Calculated properties

r2SCAN+rVV10 run on isolated slab with 6 metal-atom layers built from bulk ferroelectric Pca21 HfO2 in the (001) orientation, polar axis c, 1×2 cell, with 2 × (OH⁻ added on the positive face and H⁺ added on the negative face), doped with 1 Si for Hf per 52 Å² cell, dopants in the outermost cation layer at the polarization's negative face (remark: this method missed its lab check; includes a lasting rearrangement of the host) finished: segregation energy relative to the film center (negative = favorable) = -2.190 eV per Si
one-shot HSE06 on r2SCAN+rVV10 orbitals and geometries run on isolated slab with 6 metal-atom layers built from bulk P42/nmc Hf0.5Zr0.5O2 in the (101) orientation, indexed on a 3.6 × 3.6 × 5.2 Å cell, Hf and Zr in alternate planes, bare, doped with 1 Si for Hf per 45 Å² cell, dopants in the outermost cation layer (remark: the same calculation in r2SCAN+rVV10 missed its lab check; the doped film is only metastable) finished: segregation energy relative to the film center (negative = favorable) = -0.142 eV per Si